Computed values

With r2SCAN on HSE06 geometries, we obtain for C on N's site next to C on N's site in h-BN (space group P63/mmc) (at the measured lattice, charge +1, spin 1/2, about C2v symmetry, nucleus: N with 3 B at 1.44 Å, 2.59 Å from the atom with the most spin) a CQ(¹⁴N) of 1.02 MHz and a local spin population from Voronoi analysis of 0.104 electrons.
Calculations on the Pd_{Si} defect in beta-trisilicon tetranitride (charge +1, spin 1/2, about Cs symmetry, nucleus: N with 3 Si at 1.71 to 1.73 Å, 4.39 Å from the atom with the most spin) with r2SCAN on HSE06 geometries yield a CQ(¹⁴N) of -1.88 MHz and a local spin population from Voronoi analysis of 0.033 electrons.
Calculations on the Pd_{Ga} defect in alpha-gallium mononitride (charge 0, spin 3/2, about C3v symmetry, nucleus: N with 3 Ga at 1.93 to 1.94 Å and 1 Pd at 2.09 Å, 2.09 Å from the atom with the most spin, mean of 4 alike) with r2SCAN on HSE06 geometries yield a CQ(¹⁴N) of 0.85 MHz and a local spin population from Voronoi analysis of 0.330 electrons.
Calculations on Li on Al's site next to Ti on Al's site in wurtzite AlN (space group P63mc) (charge -2, spin 1/2, about Cs symmetry, nucleus: N with 3 Al at 1.85 to 1.89 Å and 1 Ti at 2.03 Å, 2.03 Å from the atom with the most spin, mean of 2 alike) with r2SCAN on HSE06 geometries yield a CQ(¹⁴N) of -0.53 MHz and a local spin population from Voronoi analysis of 0.023 electrons.
Calculations on an In_{Hf}-N_{O} pair in monoclinic hafnium(IV) oxide (charge +1, spin 1/2, on the O site with 3 Hf at a mean 2.08 Å, about C1 symmetry, nucleus: N with 1 O at 1.39 Å and 2 Hf at 2.14 to 2.25 Å, part of the defect and with the most spin) with r2SCAN on HSE06 geometries yield a CQ(¹⁴N) of -7.13 MHz and a local spin population from Voronoi analysis of 0.767 electrons.